DFT results

Zr2Ni2Sn(100) surface in P42/mnm, 3.5 Å film by PET-OMat-S (machine-learned potential) => surface energy 1.75 J/m²
RuNi3Cu2 in P3m1 by PBEsol => lowest optical phonon at the zone centre (negative if imaginary) 67.07 cm⁻¹
Y5Se5S2 in C2/m, Te_S defect, 1 in 6 by mBEEF => density of states within about 0.4 eV of the Fermi level 0.178 states/eV per atom
Sc3N2 in P-3m1, neutral V_Sc defect (3-fold site), 35-atom cell by r²SCAN => mean outward shift of the defect site's first shell of neighbours 0.150 Å, largest shift of a host atom 0.150 Å
La2Cu2O5 in Pbam, Zr substituting for La, 1 in 8 by PBEsol => density of states within about 0.4 eV of the Fermi level 0.266 states/eV per atom
Sn4PtS3Se7 in Cm, freestanding sheet, 2 layers by HISS (remark: doubtful) => mean electron effective mass 0.59 electron masses
ordered Hf0.6Zr0.4S0.8Se1.2 in Cm, freestanding sheet, 2 layers by HSE06+D3 => mean distance to the nearest neighbour 2.595 Å, height between the outermost atoms 9.481 Å, mean spacing of the layers 6.268 Å
Sr2Pd3CuSb4 in P-4m2, Bi_Sb defect (site 3 of 3), 1 in 16 by LDA => density of states within about 0.4 eV of the Fermi level 0.399 states/eV per atom
radium oxide in P63/mmc by r²SCAN => volume 22.7 Å³ per atom
Cd2Hg3ZnS6 in P3m1, neutral V_Hg defect (site 2 of 3), 48-atom cell, from the pure elements by PET-OMAD-S (machine-learned potential) => formation energy 2.27 eV
BPSe4 in I-4, neutral V_P defect, 30-atom cell, from the pure elements by LDA (remark: doubtful: it includes the strain energy of another functional's geometry) => formation energy 2.62 eV
NbMo8(110) surface in I4/mmm, 20.0 Å film by HSE06 => density of states within about 0.2 eV of the Fermi level 0.529 states/eV per atom
TiTa2Ge3Si3 in C2, Hf_Ta defect, 16.7% Hf by r²SCAN => density of states within about 0.4 eV of the Fermi level 0.255 states/eV per atom
Hf4Ti2OsRu in P4/mmm by r²SCAN => volume 18.3 Å³ per atom
HfZrCSi in P4/mmm, (110) surface, 7.5 Å film by HSE06 (remark: doubtful: it includes the strain energy of another functional's geometry) => surface energy 1.05 J/m²
BaPbI in R-3m, freestanding sheet, 2 layers by SevenNet-l3i5+D3(BJ) (machine-learned potential) => cleavage energy 0.17 J/m²
GaAlNAs in Cm, Sn_Ga defect (next to 3 N), 1 in 9 by HSE06 => density of states within about 0.4 eV of the Fermi level 0.094 states/eV per atom
W2SeTe3 in P21/m by r2SCAN+rVV10 => formation energy -0.19 eV per atom
aluminium niobate(010) surface in C2/c, 5.0 Å film by HSE06 => ionization potential 7.85 eV
Mg5Hf3(110) surface in P4/mmm, 11.0 Å film by r²SCAN => work function 3.80 eV
NbSnS2Se2 in C2/m, freestanding sheet, 2 layers by r2SCAN+D3(BJ) => mean distance to the nearest neighbour 2.540 Å, height between the outermost atoms 9.231 Å, mean spacing of the layers 5.994 Å
Cu2P(111) surface in Fm-3m, 9.4 Å film by PBEsol => surface energy 0.88 J/m²
Hf3Te in P1, neutral Hf_Te defect, 32-atom cell, Hf-rich by r²SCAN => formation energy 0.71 eV
Nb2VAu2 in I4/mmm by r²SCAN => lattice constant a 3.306 Å, lattice constant c 15.36 Å
Ti6In6P2N in C2/m by PET-OMAD-S (machine-learned potential) => bulk modulus 89 GPa
Pt5InBi in P4/mmm, neutral V_In defect, 28-atom cell by PBEsol => density of states within about 0.4 eV of the Fermi level 0.546 states/eV per atom
hafnium monosilicide in Fm-3m by LDA => theoretical band gap 0.00 eV
Y5PtAu4(101) surface in P4/mmm, 10.4 Å film by HSE06 => work function 3.53 eV
ZrMo2SiC4 in P3m1 by PBEsol => volume 12.7 Å³ per atom
Tl2CuNiF6 in P4/mmm, neutral F vacancy (next to 1 Cu and 1 Ni), 30-atom cell by vdW-DF2 (remark: not the ground state) => density of states within about 0.4 eV of the Fermi level 0.213 states/eV per atom, spin polarisation near the Fermi level 14.42 %, net spin moment of the cell 4.941 μB, largest spin moment on one atom 1.655 μB
Nb4ZnC2P in P-6m2, neutral Nb-on-Zn antisite, 32-atom cell by HSE06 => density of states within about 0.4 eV of the Fermi level 0.293 states/eV per atom
ordered Sn0.2Ge0.6Si0.2 in R3m, Sb_Sn defect (site 1 of 2), 1 in 6 by OFR2 => density of states within about 0.4 eV of the Fermi level 0.198 states/eV per atom